aqueous cleavage of the Si-O bond of Si(OH)2-O in the ring Si(OH)2O(Si(OH)2O)2 (a cluster model of strained SiO2) by HF2⁻, 3 further explicit waters, etchant at 1 mol/L, associative path
functional: ωB97M-V/SMD//B3LYP-D4
remark: this method missed its lab check
gas-phase electronic part of the Gibbs energy barrier at 25 °C: -10.0 kJ/mol
continuum solvation part of the Gibbs energy barrier at 25 °C: 60.3 kJ/mol
zero-point part of the Gibbs energy barrier at 25 °C: -3.7 kJ/mol
thermal enthalpy part of the Gibbs energy barrier at 25 °C: -1.8 kJ/mol
entropic (-TΔS) part of the Gibbs energy barrier at 25 °C: 3.7 kJ/mol

Rh self-diffusion in bulk Rh
functional: rev-vdW-DF2
remark: the same calculation in r2SCAN missed its lab check
activation energy including any defect formation: 3.81 eV

second transition state in the aqueous cleavage of the Si-C bond of SiF3-CH3 (a cluster model of a low-k organosilicate) by OH⁻, no further explicit waters, etchant at 1 mol/L, associative path; at this point: Si-C breaks and H transfer
functional: ωB97M-V/SMD//B3LYP-D4
Si-C Wiberg bond order (bond to the leaving group): 0.26
intrinsic atomic orbital charge on the central Si: 2.01 e
intrinsic atomic orbital charge on the leaving C: -0.94 e

AlMe2Cl adsorbed on fluorinated monoclinic ZrO2(001), with 7.5 bridging F per nm², coverage 0.93 per nm², intact
functional: r²SCAN+rVV10
remark: not checked against measurements; counts from the monomer, though the vapour can be largely dimers
adsorption energy (negative if bound): -2.04 eV

reaction CH3NCH* + O* → CH3NC* + OH* on the Mo(321) surface
functional: r²SCAN+rVV10//rev-vdW-DF2
remark: the same calculation in rev-vdW-DF2 missed its lab check
activation barrier from the separately adsorbed reactants: 1.49 eV

aqueous [PdCl4]²⁻ ion, square planar, singlet
functional: B3LYP-D4/C-PCM with 12 explicit outer waters
mean bond length from Pd to Cl: 2.354 Å
number of hydrogen bonds donated to the outer waters: 0.00
number of hydrogen bonds accepted from the outer waters: 5

amorphous In-Ga-Zn oxide (In:Ga:Zn = 1:3:6), O atom (bonded to 1 Ga and 3 Zn; 3.04 Å from the defect) at an O vacancy holding one H (charge +1; as H on metal; the missing O was bonded to 2 Ga and 2 Zn; nearest metals Ga at 1.9 Å, Zn at 2.1 Å, Zn at 2.5 Å, Ga at 3.0 Å and Zn at 3.1 Å)
functional: DFT-r2SCAN
remark: such values missed their lab check; a learned potential made the glass
quadrupole coupling C_Q of ¹⁷O: -2.99 MHz
field-gradient asymmetry η: 0.85

gas-phase dissociative ionization e⁻ + InMe(SiH3) → In(SiH3)⁺ + CH3 + 2 e⁻
functional: ωB97M-V//ωB97X-D3(BJ)
remark: not checked against measurements
thermochemical threshold energy at 0 K: 8.46 eV